{"compound": "Cs3SrPu2Br9", "space_group": "P-3m1", "method": "r2SCAN+U", "unsigned on-site spin magnetic moment (Pu, w/ SOC) [Bohr magnetons]": 5.39, "total spin magnetic moment with spin-orbit coupling [μB per formula unit]": 11.73}
{"compound": "Co3Pt2Ga8", "space_group": "Cmmm", "method": "r2SCAN", "saturation magnetisation μ_0M_s [T]": 0.002, "DOS spin polarization at EF [%]": -16}
{"compound": "C10H10AgClN4O4S", "space_group": "P21212", "method": "r2SCAN+rVV10", "average QTAIM charge of Ag [e]": 0.63, "average QTAIM charge of C [e]": 0.44, "average QTAIM charge of O [e]": -1.06, "average QTAIM charge of N [e]": -1.31, "average QTAIM charge of H [e]": 0.11, "average QTAIM charge of S [e]": 0.06}
{"compound": "Sc2Ni2Sn3", "space_group": "Cmcm", "method": "r2SCAN", "Vzz(Ni) [×10²¹ V/m²]": -1.58, "Ni-site field-gradient asymmetry parameter": 0.73, "absolute value of the nuclear quadrupole coupling constant of nickel [MHz]": 6.20, "highest zero-field quadrupole resonance frequency of the Ni nuclei [MHz]": 3.37}